We ran HSE06 on r²SCAN geometries on an O atom (bonded to 2 In and 2 Zn; 2.75 Å from the defect) at an O vacancy holding one H (charge +1; as H on metal; the missing O was bonded to 1 In, 2 Ga and 1 Zn; nearest metals Zn at 2.0 Å, Ga at 2.2 Å, In at 2.3 Å, Zn at 3.3 Å and Ga at 3.4 Å) in InGaZnO4 in the amorphous phase (remark: such values missed their lab check; a learned potential made the glass; includes a lasting rearrangement of the glass) and found that its nuclear quadrupole coupling constant C_Q of ¹⁷O is -2.74 MHz.